First-principles data

The (H_i–Y_Hf) defect complex in baddeleyite-type HfO2 (net spin 1 μB at charge -1 and 0 μB at charge -2, in a metastable form at charge -2) was studied in DFT (r2SCAN) (remark: one charge is never the lowest (negative U); the pair isn't bound at some charges; one charge would lose its carrier to a band; such values missed their lab check), where its relaxation energy (charge -1, from the geometry of charge -2) equals 0.58 eV, its Huang Rhys factor (charge -1, from the geometry of charge -2) equals 17, its effective phonon energy (charge -1, along the -1/-2 configuration coordinate) equals 22 meV and its effective phonon energy (charge -2, along the -1/-2 configuration coordinate) equals 21 meV.
Mg on Al's site next to a vacancy of O in alpha-Al2O3 in R-3c (net spin 1 μB at charge 0 and 0 μB at charge -1) was studied in HISS (remark: such values missed their lab check), where its relaxation energy (charge 0, from the geometry of charge -1) equals 1.73 eV, its Huang Rhys factor (charge 0, from the geometry of charge -1) equals 26, its effective phonon energy (charge 0, along the 0/-1 configuration coordinate) equals 60 meV, its relaxation energy (charge -1, from the geometry of charge 0) equals 1.67 eV, its Huang Rhys factor (charge -1, from the geometry of charge 0) equals 25 and its effective phonon energy (charge -1, along the 0/-1 configuration coordinate) equals 59 meV.